oxygen vacancy (V_O) in amorphous InGaZnO₄ quenched at 270 K/ps, 168-atom sample no. 2
functional: HISS
remark: a learned potential made the glass; not checked against measurements; corrected for the glass's own relaxation
transition level below conduction band (+2/0, between each charge's most stable site): 0.04 eV

bare W(110) versus amorphous Si3N4 with 4.3 NH2 and 4.3 NH per nm², initial uptake of dicarbonyl(methylcyclopentadienyl)(nitrosyl)molybdenum after the inhibitor aniline (100 Pa; a layer with a one-molecule gap in each cell wherever it stays), precursor at 10 Pa
functional: transition-state theory on r2SCAN+rVV10 (no better than guessing on published processes)
remark: this method missed its lab check on sticking probabilities; first steps on ideal surfaces, not a film's selectivity; one patch of a glass that a learned potential made; the slab has a lower form; this approach missed its lab check on selectivity; uptake on W(110) may be too high
log10 of the uptake rate on W(110) over that on Si3N4 (150 °C): 11.4
log10 of the uptake rate on W(110) over that on Si3N4 (250 °C): 10.3
log10 of the uptake rate on W(110) over that on Si3N4 (350 °C): 9.5